Task: estimate the rev-vdW-DF2 result for neutral V_Sc (13-fold site) in tetragonal GaCo2Sc3 (P4/mmm, #123) (24-atom supercell, referenced to the pure elements) (remark: doubtful: it includes the strain energy of another functional's geometry).
Answer: formation energy 2.46 eV

Q: What does TM give for neutral V_Ni in orthorhombic NiUO4 (Imma, #74) (24-atom supercell, referenced to the pure elements) (remark: doubtful: it includes the strain energy of another functional's geometry)?
A: The formation energy is 3.01 eV.

Q: What does r2SCAN give for neutral V_O (site 2 of 2) in rhombohedral SnHfCd2O6 (R3, #146) (30-atom supercell, referenced to the pure elements) (remark: doubtful: a label or description may not fit the structure that was computed)?
A: The formation energy is 4.26 eV.

Q: What does SevenNet-0+D3(BJ) (machine-learned potential) give for neutral V_Bi in matlockite-type bismuth oxybromide (24-atom supercell, referenced to the pure elements)?
A: The formation energy is 6.05 eV.

Q: What does SevenNet-0 (machine-learned potential) give for neutral V_Te (site 1 of 4) in trigonal Hg3SeTe2 (P3m1, #156) (36-atom supercell, referenced to the pure elements) (remark: doubtful: the cell, or its vacuum, may be too small for this result)?
A: The formation energy is 0.98 eV.

Task: estimate the MACE-MPA-0 (machine-learned potential) result for neutral Pt_Sn in monoclinic SnPtSc2 (P2_1/m, #11) (32-atom supercell, referenced to the pure elements).
Answer: formation energy -0.69 eV

Task: estimate the r2SCAN+D4 result for neutral H_i in monoclinic In5As3Sb2 (C2/m, #12) (30-atom supercell, referenced to the pure elements).
Answer: formation energy 0.33 eV

Task: estimate the PET-OMAD-S (machine-learned potential) result for neutral V_Ge (4-fold site) in tetragonal AlZn4Sr2Ge3 (P-4m2, #115) (30-atom supercell, referenced to the pure elements).
Answer: formation energy 1.46 eV